formula  system  method  remark  result
InGaZnO₄ quenched into the amorphous state at 3 K ps⁻¹  O atom (neighbours Ga at 1.94 Å (which has 5 O), Zn at 2.01 Å (4 O), In at 2.06 Å (4 O); 2.79 Å from the defect) at an O vacancy (charge 0; the missing O was bonded to 1 Ga and 2 Zn; nearest metals Ga at 1.4 Å, Zn at 1.8 Å, Zn at 1.9 Å, Ga at 2.9 Å and Ga at 3.0 Å)  r²SCAN ΔSCF  not checked against measurements; a learned potential made the glass  O 1s core-level shift (CLS) from the mean O binding energy in the pristine film -0.78 eV
a-SiO₂ (4.1 Si-CH₃/nm²)  O atom (in C2H4O2; bonded to C, and to Si of the surface) of reacted acetic acid (turned into C3H7O2 (with CH3 from the slab, on Si)), adsorbed at an areal density of 0.69/nm²  r²SCAN ΔSCF on r²SCAN+rVV10 geometries  not checked against measurements; one small patch, and a learned potential made the glass; other products may be lower  O 1s XPS chemical shift referenced to the O atom bonded to C in the free AcOH molecule -1.45 eV; initial-state term of ΔE_B(O 1s) relative to O attached to C in AcOH gas -0.09 eV; final-state relaxation contribution to the O 1s chemical shift from oxygen bonded to carbon in the free AcOH molecule -1.36 eV